TiCuAl$_6$ in No. 65 was studied in r2SCAN+rVV10, where its DOS near E$_F$ (about ±0.4 eV) equals 0.323 states/eV per atom. Within HSE06, a thin film exposing the (100) face of BaFeSi$_3$ (about 8 Å thick (on the ordered crystal's own axes), with Co for the outermost Fe) is found to have a workfunction of 3.25 eV.